transition-state theory with Eckart tunneling on CCSD(T)//ωB97X-D3(BJ) gives the formation of RhH2(CH2CHCH2)(CO)2 from Rh(CH2CHCH2)(CO)2 and H2 by gas-phase oxidative addition (remark: the same calculation in ωB97M-V missed its lab check on rates; may be far slower at low pressure; its basis overbinds saddles with such heavy atoms, so the barrier is probably too low) a log10 of the rate constant in cm³ molecule⁻¹ s⁻¹ (100 °C, high-pressure limit) of -18.3, a log10 of the rate constant in cm³ molecule⁻¹ s⁻¹ (200 °C, high-pressure limit) of -17.0, a log10 of the rate constant in cm³ molecule⁻¹ s⁻¹ (300 °C, high-pressure limit) of -16.1 and a log10 of the rate constant in cm³ molecule⁻¹ s⁻¹ (400 °C, high-pressure limit) of -15.5.

r2SCAN+rVV10 gives the reaction C2F3O2* → CF3* + CO2 at a full inhibitor layer of CF3COOH (bound by CF3COOH → C2O2F3* + ½ H2; 6.1 per nm²) on clean (111) surface of copper (A = 1.48 nm² per cell) (remark: other bonds change too) a C-C distance at the transition state (a bond that the reaction breaks) of 2.15 Å, a O-Cu distance at the transition state (a bond that the reaction breaks, shorter of two) of 2.78 Å, a O-Cu distance at the transition state (a bond that the reaction breaks, longer of two) of 2.92 Å and a lower bound on the transition state's imaginary frequency of 233 cm-1.

scalar-relativistic r2SCAN predicts that an isolated Cu⁰–In⁰ atom pair (best candidate found for the electronic ground state) has a highest occupied orbital energy (1.3 Å apart) of -4.39 eV, a highest occupied orbital energy (1.4 Å apart) of -4.13 eV, a highest occupied orbital energy (1.5 Å apart) of -3.93 eV, a highest occupied orbital energy (1.6 Å apart) of -4.18 eV, a highest occupied orbital energy (1.8 Å apart) of -4.35 eV and a highest occupied orbital energy (2 Å apart) of -4.47 eV.

harmonic transition-state theory on rev-vdW-DF2 gives the Cl-transfer step from adsorbed AlHCl2 to the W(110) surface, AlHCl2* → AlHCl* + Cl* (remark: this method missed its lab check on barriers) a log10 of the forward rate constant in s⁻¹ (200 °C) of 12.5, a log10 of the forward rate constant in s⁻¹ (300 °C) of 12.5, a log10 of the forward rate constant in s⁻¹ (400 °C) of 12.5, a log10 of the backward rate constant in s⁻¹ (300 °C, per site at unit coverages) of 9.4 and a log10 of the reaction probability per collision from the gas (300 °C) of 0.0.

PBEsol ΔSCF on r2SCAN+rVV10 geometries gives a surface Ru atom (bonded to 6 Al and 4 Ru, and to C of the adsorbate; 0.1 Å above the adsorbate-free surface's top heavy atom; one of 2 alike) beside reacted Mo(CO)6 (split into C5MoO5 (on Al and Ru) and CO (on Al and Ru)) on bare (110) face of RuAl (θ = 1.00 nm⁻²) (remark: its lab check passed, but had no case like this; other products may be lower) a core-level Ru 3d5/2 binding-energy shift (relative to the substrate's own line) of 0.03 eV.

r2SCAN+rVV10 predicts that the reaction O-H* + WCl5 → O-WCl4* + HCl at a full inhibitor layer of (dimethylamino)trimethylsilane (bound by SiMe3(NMe2) + H* → SiC3H9* + C2H7N; 2.8 per nm²), less one molecule per cell, on amorphous SiO2 with 4.1 OH per nm² (1.45 nm² cell) (remark: not checked against measurements; one patch of a glass that a learned potential made; the slab has a lower form) has a reaction energy (from the separated reactants to the adsorbed products) of -0.55 eV and a reaction energy (from the separated reactants to the separated products) of 0.04 eV.

harmonic transition-state theory on RPBE//rev-vdW-DF2 gives AlH(acac)(a) → AlH(a) + acac(a) on rhodium(111) (acac: acetylacetonate) a log10 of the forward rate constant in s⁻¹ (200 °C) of -16.2, a log10 of the forward rate constant in s⁻¹ (300 °C) of -11.4, a log10 of the forward rate constant in s⁻¹ (400 °C) of -8.0 and a log10 of the backward rate constant in s⁻¹ (300 °C, per site at unit coverages) of 10.0.

r2SCAN-D4//ωB97X-D3(BJ) gives the gas-phase dissociative ionization e⁻ + HfF2(NMe2)2 → HfF2(NMe2)⁺ + NMe2 + 2 e⁻ (remark: not checked against measurements) a thermochemical threshold energy at 0 K of 10.64 eV.

r2SCAN+rVV10 predicts that the reaction F* + H* → HF(g) (recombinative desorption) at two bonded surface atoms (Si-F and Ge-H) on otherwise H-covered Si(110) (1.25 nm² cell) (remark: its k-points omit Γ, so the gap may be too wide) has a lowest unoccupied level of the slab (after the step, with any gaseous product gone, relative to vacuum) of -4.13 eV.

r2SCAN+rVV10 gives the reaction WF6 → WF5* + F* (dissociative adsorption) on uncovered Ru(0001) surface (A = 1.01 nm² per surface cell) (remark: not checked against measurements) an adsorption energy before reaction (negative if bound) of -1.29 eV, a reaction energy (from the separated reactants to the product) of -1.50 eV and a reaction energy (from the separated reactants to the product, at the best site found) of -1.63 eV.

transition-state theory on PBE0-D3(BJ) predicts that the gas-phase reaction Sb(NEt2)3 + NH3 → Sb(NH2)(NEt2)2 + HNEt2 (remark: not checked against measurements; the barrier from the reactants' complex may be much higher) has a log10 of the rate per molecule in s⁻¹ under 100 Pa of the co-reactant (200 °C) of -5.9, a log10 of the rate per molecule in s⁻¹ under 100 Pa of the co-reactant (300 °C) of -4.5 and a log10 of the rate per molecule in s⁻¹ under 100 Pa of the co-reactant (400 °C) of -3.5.

ωB97M-V//ωB97X-D3(BJ) predicts that the reaction CrO2Cl(NH2)(g) + e⁻ → CrO2Cl⁻(g) + NH2⁺(g) + e⁻ (remark: not checked against measurements; unsure, as CCSD(T) disagrees; the double hybrid and the other functionals disagree) has a thermochemical threshold energy at 0 K of 10.19 eV.

GGA-PBEsol predicts that ZrTi2Ga4 [I4/mmm] (r2SCAN structure) has a mean Fermi velocity of 3.83 ×10⁵ m/s.

PBE0-D3(BJ) gives the gas-phase reaction AlCp3 + H2O → AlCp2(OH) + CpH (remark: not checked against measurements; the reactants first form a complex; the barrier from the reactants' complex may be much higher) an activation enthalpy at 298 K (one step, from separated reactants) of -34.6 kJ/mol and an activation entropy at 298 K and 1 bar (one step, from separated reactants) of -173 J/(mol K).

ωB97M-V//r2SCAN+rVV10 predicts that GaCl3 on hydroxylated anatase TiO2(001) with 4.7 terminal OH per nm² (associative (non-dissociative) adsorption at 0.78 nm⁻²) (remark: not checked against measurements; the real surface's reconstruction is left out; counts from the monomer, though the vapour can be largely dimers) has an adsorption energy (negative if bound) of -1.72 eV.

CCSD(T)//ωB97X-D3(BJ) predicts that the dissociative attachment process e + TaF2Cl3 → F⁻ + TaFCl3 in the gas phase (remark: not checked against measurements) has a thermochemical threshold energy at 0 K of 2.26 eV.